DFT results

Task: estimate the HSE06 result for the (010) surface of K2PbSSe (P21/m) (10.8 Å film).
Answer: calculated minimum direct energy gap 2.167 eV

Task: estimate the r2SCAN+D3(BJ) result for the 3R-AlCuO2(11-20) surface (7.1 Å thick film).
Answer: calculated minimum direct energy gap 1.848 eV

Q: What does HISS give for a (100) slab of lead mercury selenide PbHg4Se5 (No. 44) (6.6 Å thick film)?
A: The calculated minimum direct energy gap is 1.700 eV.

Task: estimate the HSE06 result for the AlIn4As3Sb2(010) surface (No. 8) (4.4 Å thick film).
Answer: calculated minimum direct energy gap 2.010 eV